First-principles data

With r2SCAN+U+rVV10 shifted to the HSE06 gap, we obtain for F5 Mo1 (No. 15) a refractive index at 589 nm (at 43° from c) of 1.75, a refractive index at 589 nm (along b) of 1.80 and a refractive index at 589 nm (at 26° from a) of 1.84.

Calculations on Ca1 Cr1 F5 (No. 14) with DFT-HSE06 yield a computed band gap of 4.76 eV.

With r2SCAN+SOC, we obtain for Al1 S4 Sr1 Y1 (No. 11) a valence spin splitting of 0.00 meV, a valence spin splitting coefficient α of 0.00 eV Å, a conduction spin splitting of 0.00 meV and a conduction spin splitting coefficient α of 0.00 eV Å.

Calculations on Al4 C5 Ta2 (No. 166) with DFT-r2SCAN yield a reflectance (450 nm) of 40 %, a reflectance (550 nm) of 31 %, a reflectance (633 nm) of 29 % and a reflectance (650 nm) of 28 %.

With DFT-r2SCAN, we obtain for Gd3 Zn11 (No. 71) a mean Bader charge (Gd) of 1.46 e and a mean Bader charge (Zn) of -0.40 e.

With r2SCAN+rVV10, we obtain for Na2Pb3USe6 (C2/m) a volume of 27.5 Å³ per atom.

Calculations on Y3 Zn3 Zr2 (No. 71) with DFT-r2SCAN yield an electrons per atom (filled shells, Y 4d) of 2.5, a band centre from the Fermi level (filled shells, Y 4d) of -1.69 eV, an electrons per atom (filled shells, Zr 4d) of 3.2, a band centre from the Fermi level (filled shells, Zr 4d) of -1.36 eV, an electrons per atom (filled shells, Zn 3d) of 9.9 and a band centre from the Fermi level (filled shells, Zn 3d) of -7.25 eV.

With DFT-r2SCAN, we obtain for Ga3 Ti4 (No. 176) a unscreened plasma energy of free electrons of 1.82 eV, a least unscreened plasma energy over polarisations of 1.58 eV, a lowest plasmon of 16.57 eV, a sunlight absorbed by an opaque piece of 44 %, a daylight through a 10 nm film of 20 % and a width of hyperbolic range of 0.00 eV.